Calculated properties

compound; symmetry; functional; result
CoAs; Pnma; DFT (r2SCAN); "reflectance (450 nm) 40 %; reflectance (550 nm) 46 %; reflectance (633 nm) 49 %; reflectance (650 nm) 50 %"
Li4Fe3AlO8; R-3m; r²SCAN+U; "electron density of states mass 9.2 m_e; effective density of conduction states at 300 K 7e+20 per cm³; distance to the next conduction band of its spin 0.00 eV; hole mass 3.5 m_e; hole density of states mass 7.7 m_e; effective density of valence states at 300 K 5.4e+20 per cm³"
C9H8N2; Pc, monoclinic; r²SCAN+rVV10 shifted to the HSE06 gap; "refractive index at 589 nm (nearly perpendicular to the ab plane) 1.61; refractive index at 589 nm (at 5° from a) 1.94; refractive index at 589 nm (along b) 1.95"
Cs4PoO5; I4; hybrid DFT (HSE06); calculated band gap 2.7 eV